Simulation summary

Ag4ZnF7 (space group C2/m, #12) / r²SCAN / resistivity times mean free path along worst axis 692 ×10⁻¹⁶ Ω m² / spin polarisation of current -97 %
CsRb2TiCl6 (space group Pmmn, #59) / r2SCAN+U+rVV10 / magnetisation 0.033 T